Simulation summary

When a surface Ta atom (bonded to H and 10 Ta, and to C of the adsorbate; 0.1 Å above the adsorbate-free surface's top heavy atom; one of 2 alike) beside reacted C2H4 (split into C2H2 (on Ta) and 2 × H (on Ta)) on pristine tantalum (110) substrate (0.81 nm⁻² coverage) is calculated with RPBE ΔSCF on r2SCAN+rVV10 geometries (remark: other products may be lower), the core-level Ta 4f7/2 binding energy (from the Fermi level, calibrated to one measured line) is 22.14 eV and the core-level Ta 4f7/2 binding-energy shift (relative to the substrate's own line) is 0.58 eV.

When Al(hfac)(CH3)2 adsorbed on Al/Cu-terminated η2-CuAl(001) (axes b < c < a) (hfac: hexafluoroacetylacetonate) is calculated with r2SCAN+rVV10//rev-vdW-DF2 (remark: the same calculation in rev-vdW-DF2 missed its lab check on binding energies), the harmonic free energy of adsorption at 10 Pa (200 °C) is -1.47 eV, the harmonic free energy of adsorption at 10 Pa (300 °C) is -1.13 eV and the harmonic free energy of adsorption at 10 Pa (400 °C) is -0.81 eV.

When an O atom (bonded to 2 Ga and 2 Zn; 2.03 Å from the defect) at an O vacancy (charge +2; the missing O was bonded to 1 Ga and 3 Zn; nearest metals Zn at 2.1 Å, Ga at 2.3 Å, Zn at 2.5 Å, Zn at 2.7 Å and Zn at 2.9 Å) in amorphous Ga-Zn oxide (Ga:Zn = 1:2) is calculated with HSE06 on r2SCAN geometries (remark: such values missed their lab check; a learned potential made the glass; includes a lasting rearrangement of the glass), the quadrupole coupling C_Q of ¹⁷O is 4.85 MHz.

We ran DFT-r2SCAN on B diffusion along the Cu(111)/Si-terminated 3C-SiC(111) coincidence interface (13:9 supercell match, relative rotation 13.9°, with the strain (-1.4% and -1.4%) applied to SiC) (remark: this method missed its lab check; an idealized interface) and found that its migration barrier of the interstitial B (along [-101]) is 1.40 eV and its migration barrier of the interstitial B (along [1-21]) is 1.40 eV.

When the Sc–Ta complex (ScZr–TaZr) in monoclinic zirconium(IV) oxide (P2$_{1}$/c) (charge +1, spin 1/2, about C1 symmetry, nucleus: Zr with 7 O at 2.06 to 2.23 Å, 2.2 Å from the atom with the most spin) is calculated with r2SCAN on HSE06 geometries (remark: the isotropic part lacks core polarization; in a test radical the isotropic part was over 25% off the all-electron value), the axial ⁹¹Zr hyperfine coupling b (A∥ = a + 2b) is 0.50 MHz.

We ran DFT-r2SCAN on an O atom (neighbours Zn at 1.85 Å (which has 3 O), In at 2.10 Å (4 O), Ga at 2.14 Å (5 O), In at 2.19 Å (6 O); 2.54 Å from the defect) at an O vacancy with one H 2.8 Å away (charge 0; as H on metal; the missing O was bonded to 1 Ga and 3 Zn; the metals nearest to the vacant site are Zn at 1.9 Å, In at 2.2 Å, Zn at 2.6 Å, Zn at 2.7 Å and Zn at 3.1 Å) in amorphous InGaZnO4 (cooled at 3 K/ps) (remark: not checked against measurements; a learned potential made the glass; it may ionize in a larger cell; this form is never the stable one in HSE06) and found that its isotropic ¹⁷O hyperfine coupling is -48.4 MHz, its principal ¹⁷O hyperfine value (smallest in size) is -40.1 MHz, its principal ¹⁷O hyperfine value (middle in size) is -40.5 MHz and its principal ¹⁷O hyperfine value (largest in size) is -64.6 MHz.

We ran PBEsol on r2SCAN geometries on an Ag atom occupying a Pt lattice site (AgPt) in platinum dialuminide (Fm$\bar{3}$m) (Δμ$_{i}$ ≤ 0 and vacancy E$_{f}$ ≥ 0 as the only bounds on the rich limits, no limits from other compounds) (remark: not checked against measurements) and found that its solution energy (Pt-rich, Ag from bulk Ag) is 2.41 eV and its solution energy (Al-rich, Ag from bulk Ag) is -0.18 eV.

We ran DD-PBE0 on HSE06 geometries on Ti on In's site next to interstitial O in bixbyite In2O3 (Ia-3) (charge +2, spin 1/2, on the In site with 6 O at a mean 2.19 Å, about C1 symmetry, nucleus: In with 6 O at 2.13 to 2.24 Å, 4.94 Å from the atom with the most spin) (remark: the sign means little, as η is near 1) and found that its quadrupole coupling eQVzz/h of ¹¹⁵In is 91.4 MHz.

We ran DFT-r2SCAN on the recoil ejection of SiHCl2 from the surface of (110)-oriented Si slab with one Si-H bond per top atom, to which 1.6 HCl per nm² is then added (surface-normal impulse toward the vacuum on all of SiHCl$_{2}$, linked to the slab by 1 Si–Si bond, its Si located 1.09 Å below the uppermost atom, 1.25 nm² cell at 0 K) (remark: this method missed its lab check on differences between elements' cohesive energies) and found that its frozen-atom removal energy (to take neutral SiHCl2 far away with every atom frozen) is 2.79 eV.

When substitutional In on an Al site near the amorphous Al$_{2}$O$_{3}$/amorphous InGaZnO$_{4}$ interface (0.4 Å into the amorphous Al2O3 from interface 2, at a site bonded to 4 O, Fermi level at the VBM of amorphous InGaZnO4, against tetragonal In and fcc Al) is calculated with HISS (remark: one site in one model; a hybrid's energy for a metal is a doubtful reference; not checked against measurements), the formation energy (charge 0) is 5.11 eV.

When the reaction Rh(C2H4)(Cp)* → Rh(C2H4)* + (Cp)* on Rh(100) is calculated with rev-vdW-DF2 (remark: the barrier may be far too high, as the path may not begin at the reactant's lowest pose), the Rh-C distance in the transition state (breaking bond) is 3.06 Å, the magnitude of the transition state's imaginary frequency (rigid slab) is 91 cm-1, the net Bader charge on the adsorbate in the transition state is -0.22 e and the zero-point correction to the forward barrier is 0.04 eV.

We ran rev-vdW-DF2 on gaseous V(iPr-amd)(C5Me5)Cl (from the crystal with space group P21/c, 4 formula units per primitive cell) and found that its dipole moment is 3.68 D, its mean V-Cl bond length is 2.272 Å, its mean V-N bond length is 2.041 Å and its mean V-C bond length is 2.305 Å.

We ran HISS on a Si vacancy near the interface of HfO2 on Si(001) (4.6 Å into the Si from interface 2, the lower (001) face of Si against HfO2, at a site bonded to 4 Si) (remark: one site in one model; a metastable level in HSE06; the same calculation in HSE06 missed its lab check) and found that its transition level above valence band of Si (+1/0) is 0.19 eV.

When an O atom (neighbours Zn at 2.05 Å (which has 5 O), In at 2.13 Å (6 O), In at 2.15 Å (6 O), In at 2.17 Å (6 O)) in a-In-Zn-O (cation ratio In:Zn = 2:1) (quenched structure 3, no defects) is calculated with LAK ΔSCF on r2SCAN geometries (remark: not checked against measurements; a learned potential made the glass), the core-level O 1s binding-energy shift (relative to its element's mean in the defect-free film) is -0.04 eV.

We ran ωB97M-V/SMD//B3LYP-D4 on the aqueous-phase reaction in which HO$_{2}$⁻ oxidizes the Ge-Ge bond of the germanium model cluster GeH$_{2}$(GeH$_{3}$)-GeH$_{3}$ (1 additional explicit water molecule(s), etchant 1 mol/L, single-step oxidation) (remark: this method missed its lab check; with so few waters the barrier may be far off; ωB97M-V's barriers for Ge and SiGe are far above those from measured etch rates) and found that its Gibbs energy barrier at 25 °C (largest rise from the reactants or any minimum reached first) is 112.8 kJ/mol, its log10 of the Eyring rate per bond in s⁻¹ (25 °C, 1 mol/L of etchant) is -7.0 and its log10 of the second-order Eyring rate constant per bond in L mol⁻¹ s⁻¹ (25 °C, dilute limit) is -7.0.

When the reaction Ti(CH3CH(CH3)O)4* → Ti(CH3CH(CH3)O)3* + CH3CH(CH3)O* on Si-terminated C54-TiSi2(111) precovered with 3.3 N(CH3)2 per nm² (A = 1.82 nm²) is calculated with r2SCAN+rVV10//rev-vdW-DF2 (remark: the same calculation in rev-vdW-DF2 missed its lab check on clean surfaces' barriers; only an estimate, as no saddle converged; it binds differently on the clean surface), the energy of the transition state less that on the clean surface, both relative to the gas is 1.70 eV.

We ran DFT-r2SCAN on cleavage through a sheet of Ir on Co sites in the (111) plane of cobalt disilicide (Fm$\bar{3}$m) (fluorite-type structure, 2.05 Ir per nm² (1 per 4 primitive surface cells), charge-neutral cell, cleaved between atomic planes 1.53 Å apart, Si-terminated on both sides, Ir on the relaxed surface after cleavage) and found that its work function (of the face with Ir) is 5.14 eV.

When the C–vacancy complex (CAl–VAl) in sapphire (aluminum(III) oxide) (charge +2, spin 2, about C1 symmetry, nucleus: Al with 6 O at 1.83 to 2.01 Å, 1.86 Å from the atom with the most spin) is calculated with r2SCAN on HSE06 geometries (remark: the ground state is unsure), the quadrupole coupling eQVzz/h of ²⁷Al is -2.64 MHz and the net spin on the atom (in its Voronoi cell) is -0.007 electrons.

When (0001)-oriented wurtzite-type Zn$_{0.67}$Mg$_{0.33}$O between W-terminated WN(0001) electrodes at zero bias (8 cation layers, ordered alloy with the minority cation in zigzag chains, NiAs-structure WN electrodes strained to the film's in-plane lattice, single domain) is calculated with r2SCAN+rVV10 (remark: this method missed its lab check; an interface reacted; carriers spilled into the film in r2SCAN+rVV10, so barriers and fields reflect a pinned band edge, not the interface; includes any change in the interface's bonding), the change in the electron barrier on polarization switching (pointing away from the electrode minus toward it) is 0.12 eV and the effective screening length is 0.006 Å.

When the reaction AlH3(N(CH3)3)* → AlH3* + N(CH3)3* on Al/Ni-terminated NiAl(110) precovered with 2.1 PF3 per nm² (0.94 nm² cell) is calculated with RPBE//rev-vdW-DF2 (remark: only an estimate, as no saddle converged), the activation barrier from the adsorbed reactant is 0.64 eV and the energy of the transition state relative to the gas-phase reactant is -0.32 eV.

We ran r2SCAN with semicore states on an O atom (bonded to 1 In and 2 Ga at 1.78 to 2.11 Å) in a-In-Ga-O (cation ratio In:Ga = 1:5) (quenched structure 3, no defects) (remark: such values missed their lab check; a learned potential made the glass) and found that its quadrupole coupling C_Q of ¹⁷O is 5.71 MHz.

When interstitial Ni ($\mathrm{Ni_{i}}$) diffusion in anatase titanium(IV) oxide (path: the lowest for long-range travel, charge +2) is calculated with DFT-PBEsol (remark: a rival form or path lies close; the supercell may bias an open shell's anisotropy; not checked against measurements), the slope of the migration barrier with tensile biaxial strain in the (001) plane is 67 meV/%, the slope of the migration barrier with tensile strain under uniaxial stress along [100] (minimum over orientations) is -19 meV/% and the slope of the migration barrier with tensile strain under uniaxial stress along [100] (maximum over orientations) is 75 meV/%.

We ran DFT-r2SCAN on the La–S complex (LaHf–SO) in monoclinic hafnium(IV) oxide (P2$_{1}$/c) (-1 charge state, on the oxygen site with 3 hafnium neighbors between 2.04 and 2.14 Å) and found that its Bader charge of O (mean over 2 atoms 2.3 Å from the defect's centre, the lower in value of 2 sorts there) is -1.34 e, its Bader charge of O (one atom 2.3 Å from the defect's centre, the higher in value of 2 sorts there) is -1.29 e, its Bader charge of Hf (one atom 2.7 Å from the defect's centre) is 2.54 e, its Bader charge of O (one atom 2.8 Å from the defect's centre) is -1.29 e, its Bader charge of Hf (one atom 2.8 Å from the defect's centre) is 2.53 e and its Bader charge of O (one atom 3.0 Å from the defect's centre) is -1.29 e.

When Sb on Cu's site in amorphous Cu50Ta50 (mean over sites) is calculated with DFT-r2SCAN (remark: not checked against measurements; a learned potential made the glass; only 2 sites gave a value), the substitution energy (against bulk Sb and bulk Cu) is 0.23 eV.